Computed values

Q: What does transition-state theory on RPBE//r2SCAN+rVV10 give for the reaction La-O-H* + AlMe3 → La-O-AlMe2* + CH4 (next cycle's ligand exchange; following O-H* + LaCp3 → O-La(C5H5)2* + CpH and then O-La(C5H5)2* + H2O → O-La(C5H5)(OH)* + CpH and then O-La(C5H5)(OH)* + H2O → O-La(OH)2* + CpH; the grafted La is bonded to two O and two OH of the surface) on (101) face of α-cristobalite (SiO2) bearing 4.9 single silanols (≡Si–OH) per square nanometre (1.63 nm² cell) (remark: r2SCAN+rVV10 missed its lab check on barriers; the starting surface has a lower form)?
A: The log10 of the rate constant of crossing the barrier in s⁻¹ (from the adsorbed state, 100 °C) is 6.4, the log10 of the rate constant of crossing the barrier in s⁻¹ (from the adsorbed state, 200 °C) is 8.0, the log10 of the rate constant of crossing the barrier in s⁻¹ (from the adsorbed state, 300 °C) is 9.0 and the log10 of the rate constant of crossing the barrier in s⁻¹ (from the adsorbed state, 400 °C) is 9.7.